{"compound": "Ta4Nb4NiPd3", "space_group": "No. 107", "method": "HISS", "volume [Å³ per atom]": 16.5}
{"compound": "CoAg2SnSe4", "space_group": "No. 82", "method": "PET-OMat-S (machine-learned potential)", "remark": "not the ground state", "lowest optical phonon at the zone centre (negative if imaginary) [cm⁻¹]": 39.98}
{"compound": "AlBN2", "space_group": "No. 8", "system": "-1.5% equibiaxial strain in (001)", "method": "rev-vdW-DF2", "remark": "without LO-TO splitting", "highest zone-center phonon [cm⁻¹]": 1132}
{"compound": "FrLiMgTeSe", "space_group": "No. 20", "method": "r2SCAN+SOC", "formation energy [eV per atom]": -1.36}
{"compound": "Ti2HfCN2", "space_group": "No. 44", "method": "HSE06", "density of states within about 0.2 eV of the Fermi level [states/eV per atom]": 0.280}
{"compound": "CdN6", "space_group": "No. 5", "system": "external pressure of 5 GPa", "method": "PET-OMAD-S (machine-learned potential)", "volume [Å³ per atom]": 11.5}
{"compound": "Ti2GeC MAX phase", "lab value": "density = 5.68 g/cm³ (theoretical density from lattice parameters), a = 3.07, c = 12.93 Å (MAX phase)", "method": "r2SCAN", "density [g/cm³]": 5.633, "mean distance to the nearest neighbour [Å]": 2.274, "lattice constant a [Å]": 3.086, "lattice constant c [Å]": 12.89, "mean distance from the Ti site to its 3 nearest neighbours [Å]": 2.122}
{"compound": "VSnS3Se", "space_group": "No. 6", "method": "HSE06+D3(BJ)", "largest spin moment on one atom [μB]": 1.234}
{"compound": "WRu2Ni", "space_group": "No. 123", "method": "optB86b-vdW", "density of states within about 0.4 eV of the Fermi level [states/eV per atom]": 0.731}
{"compound": "BeCd5Te6", "space_group": "R3", "method": "PBEsol", "elastic Debye temperature [K]": 175.2}
{"compound": "K3NbS4", "space_group": "No. 217", "method": "PET-OMAD-S (machine-learned potential)", "formation energy [eV per atom]": -1.21}
{"compound": "ordered Sr0.5Ca1.5Cu", "space_group": "No. 99", "method": "PBEsol", "phonon-limited resistivity at 300 K [μΩ cm]": 18.6}